Simulation summary

At the transition-state theory on ωB97M-V//r²SCAN+rVV10 level, the reaction Ru(C6H6)(chd) → Ru(C6H6)* + chd (Ru(C6H6)(chd) = (benzene)(1,3-cyclohexadiene)ruthenium) at a full inhibitor layer of bis(dimethylamino)dimethylsilane (bound by SiMe2(NMe2)2 + H* → SiC4H12N* + C2H7N; 2.1 per nm²), less one molecule per cell, on amorphous SiO2 surface bearing 4.1 OH groups per nm² (1.45 nm² supercell, gas pressure 10 Pa) (remark: not checked against measurements; from a constrained structure, not a true saddle; one patch of a glass that a learned potential made; the constraint may raise the top; the reference layer relaxed to a lower form; the slab has a lower form; the true top may be higher; with estimated vibrations) shows a log10 of the first-order rate constant for reaction of the adsorbed species, in s⁻¹, at 250 °C of -21.1.

At the transition-state theory on optB88-vdW//r²SCAN+rVV10 level, the reaction O-[C3H9Si]* + MoO2Cl2 → O-MoOCl2(O[C3H9Si])* at a full inhibitor layer of (dimethylamino)trimethylsilane (bound by SiMe3(NMe2) + H* → SiC3H9* + C2H7N; 2.0 per nm²), less one molecule per cell, on β-Si3N4(0001) with 6.0 OH/nm² and 6.0 NH/nm² (1.50 nm² supercell, gas pressure 10 Pa) (remark: not checked against measurements; an unconfirmed saddle; the slab has a lower form; with estimated vibrations) shows a log10 of the first-order rate constant for reaction of the adsorbed species, in s⁻¹, at 400 °C of -6.4.

According to transition-state theory on HSE06-D3(BJ)//r²SCAN+rVV10, the reaction O-H* + MoO2Cl2 → O-MoO2Cl* + HCl at a full inhibitor layer of aniline (bound by aniline + OH* → C6H6N* + H2O; 4.5 per nm²) on amorphous Al2O3 surface bearing 7.2 OH groups per nm² (1.11 nm² supercell, gas pressure 10 Pa) (remark: not checked against measurements; an unconfirmed saddle; one patch of a glass that a learned potential made; the slab has a lower form; with estimated vibrations) has a log10 of the first-order rate constant for reaction of the adsorbed species, in s⁻¹, at 400 °C of -3.6.